Compound & Space group & Case & Method & Remark & Result \\
\hline
Mo₆NbTa₅ & No. 71 & (001) surface plane, 13.5 Å slab & DFT-LDA & - & calculated E_g 0.00 eV \\
ordered Hg₀.₇₅Zn₀.₂₅Se & No. 121 & (100) surface plane, 12.0 Å slab & r²SCAN & - & calculated E_g 0.78 eV \\
MoP & I41md & (110) surface, 7.9 Å film & BEEF-vdW & - & WF 4.66 eV \\
RuSc₂MgC & No. 123 & - & r²SCAN & - & DOS within ~0.4 eV of E_F 0.356 states/eV per atom \\
Cd₂BeSeTe₂ & No. 44 & (100) surface plane, 8.4 Å slab & HSEsol & - & calculated direct band gap 2.188 eV \\
Pt₃SnSe₈ & No. 164 & neutral vacant Se site (Va_Se) (site 1 of 4), supercell of 36 atoms & r2SCAN+D3(BJ)-ATM+SOC & - & DOS within ~0.4 eV of E_F 0.212 states/eV per atom \\
FeLiCsS₂ & No. 67 & P-on-S substitution (P_S), 1 in every 12 substituted & HSE & - & total magnetic moment per cell 23 μ_B; largest single-site spin moment (m_max) 3.523 μ_B \\
ordered Sn₀.₁Si₀.₄Ge₀.₅ & No. 160 & Ga-on-Si substitution (Ga_Si) (site 1 of 4), 1 in every 16 substituted & r2SCAN+SOC & - & DOS within ~0.4 eV of E_F 0.085 states/eV per atom \\
K2HfH6 & P-62m & Rb substituting for K, 8.33% Rb & HSE & - & lattice constant a 6.368 Å; unit-cell parameter c 3.272 Å; average distance from the dopant site to its 9 nearest neighbors 2.762 Å; relative change in mean atomic volume 0.938 % \\
YBa₂S₃ & - & (010) slab, ≈13-Å-thick layer with the outermost S substituted by Te, indices in the ordered crystal's lattice basis & SOGGA & - & DOS within ~0.2 eV of E_F 0.379 states/eV per atom \\
CuPt₃ & No. 123 & (110) surface plane, 7.7 Å slab & GGA-PBEsol & - & WF 5.54 eV \\
AlCuPdY₃Mg₃ & No. 143 & neutral Y self-interstitial (Yᵢ), supercell of 27 atoms & r²SCAN & - & maximum change in position of a host atom 2.676 Å \\
Ru₅WSc₄ & No. 123 & - & HSE & doubtful: it includes the strain energy of another functional's geometry & E_form -0.61 eV atom⁻¹ \\
Al₂Cu₄Ni & No. 8 & (010) surface plane, 7.1 Å slab & EAM (force field) & - & surface energy 1.47 J m-2 \\
NpS & Fm-3m & (001) surface, 13.5 Å film & PBEsol+D4 & - & surface energy 1.55 J m-2 \\
Mg₂CaAsSb & No. 156 & neutral Mg self-interstitial (Mgᵢ), supercell of 45 atoms & r²SCAN & - & maximum change in position of a host atom 0.184 Å \\